Computed values

| compound | space group | case | functional | calculated band gap [eV] |
|---|---|---|---|---|
| TaCu6Al5 | Cmmm | +1.6% biaxial strain in the (001) plane | r²SCAN+SOC | 0.00 |